DFT results

Formula, System, Functional, Remark, Shortest Ge-Ge bond distance [Å], Longest Ge–Ge bond length [Å], d(Ge–Cl_ads) [Å]
clean Ge(100)-p(2×2) surface with asymmetric dimers, "surface Ge atom (bonded to 3 Ge, and to Cl of the adsorbate; 0.5 Å below the adsorbate-free surface's top heavy atom) beside reacted PCl3 (split into Cl2P (on Ge) and Cl (on Ge)), adsorbed at an areal density of 0.78/nm²", r2SCAN+rVV10, other products may be lower, 2.46, 2.51, 2.20